Simulation summary

Crystal; Space group; Case; Theory; Remark; Result
Hf1 O4 Zr1; Pc, monoclinic; Zr vacancy, net spin moment: 1 μB for charge -3, 0 μB for charge -4, metastable defect configuration for charge -4; DD-r²SCAN; "one charge is never the lowest (negative U); the host also self-traps holes; such values missed their lab check"; "classical (Franck-Condon) emission energy for radiative hole capture at charge -4 0.71 eV; vertical hole photoionization energy of the defect in charge state -3 3.99 eV"
the gas-phase reaction Bi(NEtMe)3 → BiH(NEtMe)2 + MeN=CHMe; -; -; ωB97M-V//PBE0-D3(BJ); not checked against measurements; "ΔH(298 K) of reaction 78.0 kJ mol⁻¹; ΔrG (298 K, 1 bar) 22 kJ mol⁻¹; ΔrG (500 K, 1 bar) -18 kJ mol⁻¹; ΔrG (700 K, 1 bar) -58 kJ mol⁻¹"
reactant complex of the gas-phase ligand exchange SiH3N(CH3)2 + Zn(C2H5)2 → SiH2(CH2CH3)(N(CH3)2) + ZnH(C2H5); -; spin multiplicity 1; r²SCAN-D4//ωB97X-D3(BJ); not checked against measurements; enthalpy change from the free reactants at 298 K -31.7 kJ mol⁻¹
the gas-phase reaction GaCl2(NHiPr) → GaCl2(NH2) + propene; -; -; ωB97M-V//PBE0-D3(BJ); not checked against measurements; "ΔH(298 K) of reaction 67.4 kJ mol⁻¹; ΔrG (298 K, 1 bar) 14 kJ mol⁻¹; ΔrG (500 K, 1 bar) -25 kJ mol⁻¹; ΔrG (700 K, 1 bar) -64 kJ mol⁻¹"
gaseous MoO2(CH3O)Cl; -; -; ωB97X-D3(BJ); -; dipole moment 3.64 D
one Re atom on free-standing pristine monolayer 1T-PtSe2; -; -; r²SCAN+rVV10; "this method missed its lab check; may not be converged"; ΔETS for passing through the sheet (ref. bulk Re) 4.65 eV
tetragonal (P42/nmc) Hf0.5Zr0.5O2 with Ce on 18.8% of the cation sites; -; stress-free, one quasi-random Hf13Zr13Ce6O64 cell; DFT (r2SCAN); the tetragonal cell is distorted, and is tetragonal only on average; "minimum pseudocubic lattice parameter 5.168 Å; intermediate pseudo-cubic cell parameter 5.168 Å; maximum pseudocubic lattice parameter 5.246 Å"
methyl-functionalized amorphous SiO2 (model of SiOCH) with 2.8 Si-CH3/nm² and 1.4 OH/nm²; -; "reaction C-H* + RuO4 → C-(RuO4·H)* at a full inhibitor layer of (dimethylamino)trimethylsilane (bound by SiMe3(NMe2) + H* → SiC3H9* + C2H7N; 0.7 per nm²), A = 1.45 nm² per cell"; r²SCAN+rVV10; "one patch of a glass that a learned potential made; the slab may have a lower form"; "Bader charge of the reacting C atom at the transition state -0.83 e; Bader charge of the reacting H atom at the transition state 0.43 e"
amorphous InGaZnO4 of low density (4.75 g/cm³); -; "O atom (bonded to 1 In, 1 Ga and 2 Zn; 2.68 Å from the defect) at an O vacancy holding one H (charge +1; as H on metal; the missing O was bonded to 1 In, 1 Ga and 2 Zn; nearest metals Zn at 1.7 Å, Zn at 1.9 Å, Ga at 2.2 Å, In at 2.5 Å and Zn at 3.1 Å)"; HSE06 on r²SCAN geometries; "such values missed their lab check; a learned potential made the glass"; nuclear quadrupole coupling constant C_Q of ¹⁷O 2.68 MHz
gaseous Pd(O2CH)2⁻; -; doublet, anion of: bis(formato)palladium; ωB97X-D3(BJ); -; "net Hirshfeld charge on the Pd atom 0.46 e; Hirshfeld charge on each formato ligand -0.73 e; Hirshfeld spin population ρ_spin(Pd) 0.84; Hirshfeld spin population on each formato ligand 0.08"
LaSi2; I41/amd; interstitial Si; DFT (PBEsol); "the same calculation in r2SCAN missed its lab check on diffusion in compounds; a lower path may exist"; "basal-plane migration energy 0.62 eV; activation energy for diffusion in the basal plane (formation + migration), stoichiometric crystal at 300 °C 2.91 eV; migration barrier along c 1.11 eV; Q∥c (formation plus migration), stoichiometric crystal at 300 °C 3.40 eV"
gas-phase reaction AlH(N(CH3)2)2 → AlH(N(CH3)2) + N(CH3)2; -; -; a collision-limit estimate on CCSD(T)//PBE0-D3(BJ) with Lindemann falloff; not checked against measurements; log10 of the upper limit to the rate constant in s⁻¹ at 300 °C in 100 Pa of N2 -15.4
Ge–O bond-breaking reaction in the etching of SiGe oxide by aqueous HF with H3O⁺, modeled by the GeF3-OSiH3 cluster; -; associative route in 1 M pre-associated etchant with 3 extra explicit solvent waters, an alternative to the lowest-lying route located; ωB97M-V/C-PCM//B3LYP-D4; "this method missed its lab check; rough, as a constrained structure stands in for a saddle; the vibrations don't confirm a saddle"; Δ‡G at 25 °C (greatest increase from the reactants or any preceding local minimum) 54.8 kJ mol⁻¹
PH3 on the bare (111) surface of bixbyite Y2O3; -; non-dissociative adsorption, θ = 0.52 nm⁻²; rev-vdW-DF2//r²SCAN+rVV10; not checked against measurements; adsorbate binding energy Eb (more negative = stronger binding) -0.57 eV
a-InGaZnO (In:Ga:Zn = 4:2:3); -; Zn atom (bonded to 4 O at 1.93 to 2.02 Å), defect-free, melt-quenched sample 6; LAK on r²SCAN geometries; "such values missed their lab check; a learned potential made the glass; the sign means little, as η is near 1"; ⁶⁷Zn C_Q -14.1 MHz
cuprite Cu2O; -; K atom occupying a Cu lattice site; r²SCAN with HSE06 band edges; -; only stable charge state q 0.00 e